DFT results

At the r²SCAN on r²SCAN+rVV10 geometries level, an isolated slab with 10 metal-atom layers built from bulk ferroelectric Pca21 ZrO$_2$ in the (111) orientation (polar c axis, OH⁻ groups added to the positive face and H⁺ ions to the negative face, 1 of each per 46 Å² surface cell) (remark: not checked against measurements; the bare film is only metastable) shows a reaction energy relative to the bare film per pair of charges added to the surfaces, with uptake of H$_2$O (negative if favorable) of -2.992 eV.